dissociation of Ir(cyclo[C(CH2)CHCHCHCH])(COD)* into Ir(COD)* and cyclo[C(CH2)CHCHCHCH]* on the Ir(100) surface, cod: 1,5-cyclooctadiene
functional: RPBE//rev-vdW-DF2
remark: an adsorbate's ring lies on the surface, and has nearly left its metal
intrinsic activation energy of the surface step, from the adsorbed reactant: 0.15 eV

Si3H8* → SiH3SiH2SiH2* + H* on Si-terminated CoSi2(111) with 3.4 EtCp nm⁻² preadsorbed, surface cell area 1.49 nm²
functional: RPBE//rev-vdW-DF2
remark: the layer has a lower arrangement that the search missed; the barrier may be too high, as the path starts above the reactants' lowest state; the reactant is unbound in this method, so this means little
intrinsic activation energy of the surface step, from the adsorbed reactant: 2.44 eV

CH3CH(CH2)NC(CH3)NCH(CH3)CH3* → CH3CH(CH2)NC(CH2)NCH(CH3)CH3* + H* on the Ni/Si-terminated NiSi(010) surface (lattice parameters b < a < c)
functional: optB88-vdW//rev-vdW-DF2
remark: the same calculation in rev-vdW-DF2 missed its lab check
intrinsic activation energy of the surface step, from the adsorbed reactant: 0.85 eV

CH2CHCH2* → CH2CHCH* + H* on N/Ti-terminated TiN(100)
functional: optB88-vdW//rev-vdW-DF2
remark: the same calculation in rev-vdW-DF2 missed its lab check
intrinsic activation energy of the surface step, from the adsorbed reactant: 2.00 eV

elementary step Ru(CO)4* + * → Ru(CO)3* + CO* on Ru(0001)
functional: RPBE//rev-vdW-DF2
remark: a ligand is bound by another atom than usual; it probably has a faster way to split; an earlier saddle may be higher; the top lies below the separated reactants or products
intrinsic activation energy of the surface step, from the adsorbed reactant: -0.13 eV

reaction SiCH3* → CH3* + Si* on Sc/Si-terminated ScSi(010) (axes c < a < b)
functional: RPBE//rev-vdW-DF2
intrinsic activation energy of the surface step, from the adsorbed reactant: 0.48 eV

dissociation of BH2N(C(CH3)(NCH3))(CH3)* into Me-amd* and BH2* on Ni(111), Me-amd: N,N'-dimethylacetamidinate
functional: optB88-vdW//rev-vdW-DF2
remark: the same calculation in rev-vdW-DF2 missed its lab check; a lower, chelated state may have been missed
intrinsic activation energy of the surface step, from the adsorbed reactant: 0.84 eV

the reaction Cu(CF2C(O)CHC(CF3)O)(hfac)* → Cu(CF2C(O)CHC(CF3)O)* + hfac* on Al/Cu-terminated η2-CuAl(001) (axes b < c < a), hfac: hexafluoroacetylacetonate
functional: rev-vdW-DF2
remark: this method missed its lab check; only an estimate, as no saddle converged; further bonds break past the saddle
intrinsic activation energy of the surface step, from the adsorbed reactant: 0.35 eV

*HCO → *CH + *O on Ni2Al3(10-11) (Al-terminated)
functional: r²SCAN+rVV10//rev-vdW-DF2
remark: the same calculation in rev-vdW-DF2 missed its lab check
intrinsic activation energy of the surface step, from the adsorbed reactant: 0.76 eV

surface reaction N2O_ads → N2_ads + O_ads on Rh(111) with 6.0 × 10¹⁴ cm⁻² of preadsorbed Cl, surface cell area 1.01 nm²
functional: optB88-vdW//rev-vdW-DF2
remark: the same calculation in rev-vdW-DF2 missed its lab check on clean surfaces' barriers
intrinsic activation energy of the surface step, from the adsorbed reactant: 0.44 eV
reverse activation barrier from the separately adsorbed products: 2.57 eV
apparent activation energy relative to the gas-phase reactant: -0.14 eV
ETS(covered) − ETS(clean), both relative to the gas phase: 0.34 eV

the reaction CH3CH(CH3)OH* → CH3CH(CH2)OH* + H* on Mo(110) precovered with 2.7 CH2CHCH2 per nm², 1.12 nm² cell
functional: optB88-vdW//rev-vdW-DF2
remark: the same calculation in rev-vdW-DF2 missed its lab check on clean surfaces' barriers
intrinsic activation energy of the surface step, from the adsorbed reactant: 1.05 eV
ETS(covered) − ETS(clean), both relative to the gas phase: 0.55 eV

reaction SiFCH3* → CH3* + SiF* on Mo/Si-terminated tetragonal MoSi2(110)
functional: rev-vdW-DF2
remark: this method missed its lab check
intrinsic activation energy of the surface step, from the adsorbed reactant: 0.69 eV